First-principles data

* Ti3Nb3Pb2 (R32), using the Ti3Nb3Pt2 cell parameters: PBEsol+SOC density of states within about 0.2 eV of the Fermi level 1.417 states/eV per atom
* WAl4 (I4/m): r2SCAN+D3(BJ)-ATM+SOC volume 14.9 Å³ per atom
* TiVB2 (P21/c): vdW-DF density of states within about 0.4 eV of the Fermi level 0.441 states/eV per atom
* Y2Cu4Bi5 (I4/mmm): r²SCAN density of states within about 0.4 eV of the Fermi level 0.317 states/eV per atom
* Nb4Ni3Rh (Pmmm): GGA-PBEsol volume 14.2 Å³ per atom
* SrCuOF (P4/nmm): HSE calculated smallest direct gap 1.670 eV
* Co4Cu5Ni (P2/m), +1.6% uniaxial strain along [100], other dimensions held: PET-OMat-S (machine-learned potential) energy relative to the unstrained cell 2.346 meV/atom, uniaxial stress, positive in tension 4.031 GPa
* CoCu4Sn7 (Cmm2): r²SCAN formation energy 0.22 eV per atom
* W3MoCu2Al10 (P4/mmm), +0.5% biaxial strain in the (001) plane: GGA-PBEsol volume 14.5 Å³ per atom
* FeC4O4 (Ibam): MS-PBEl hole mass (harmonic mean over directions) 3.416 m_e
* HgCoC4N4Se4 (I-4): HISS mean electron effective mass 4.92 electron masses
* ZrNbF6 (Fm-3m): r²SCAN volume 18.0 Å³ per atom
* Fe12NiPd3 (Pm-3m): DFT-LDA density of states within about 0.4 eV of the Fermi level 1.066 states/eV per atom, spin polarisation near the Fermi level -63.38 %, largest spin moment on one atom 2.809 μB
* Pd2Pb (P63/mmc), (0001)-plane biaxial strain: +2%: rSCAN calculated band gap 0.00 eV
* LaF2I (R-3m), +3% biaxial strain in (0001), no Poisson relaxation: r2SCAN+D3(BJ) mean distance to the nearest neighbour 2.648 Å, shortest distance from La to its first shell of neighbours 2.371 Å, longest distance from La to its first shell of neighbours 2.733 Å
* Lu3O4Br (P4/mmm): DFT-LDA calculated band gap 0.70 eV
* MoCu3S4 (P-43m): DFT-LDA net magnetic moment 0.00 μB per atom
* W2Mo2CrN5 (P3m1), at 15 GPa: GGA-PBEsol density of states within about 0.4 eV of the Fermi level 0.589 states/eV per atom
* Mn6GaGe (P4/mmm), (100)-plane biaxial strain: +2%: PBEsol+DMFT largest lasting moment of a d shell in the paramagnet 2.987 μB, largest instantaneous moment of a d shell 3.301 μB
* Ba2GaNbO6 (P4/mmm): r²SCAN (remark: doubtful) mean electron effective mass 0.45 electron masses
* LiVPtHg (F-43m): PET-OMat-S+D3(BJ) (machine-learned potential) (remark: without LO-TO splitting) highest zone-center phonon frequency 393 cm⁻¹
* Ga6Al2Se5S3 (P3m1), at 4 GPa: r2SCAN+D3(BJ) calculated band gap 1.04 eV
* HfTiZr4In4 (P4/m): PET-OMat-S (machine-learned potential) (remark: without LO-TO splitting) highest zone-center phonon frequency 229 cm⁻¹
* Ca2BiTaO6 (Fm-3m): GGA-PBEsol lowest optical phonon at the zone centre (negative if imaginary) -248.3 cm⁻¹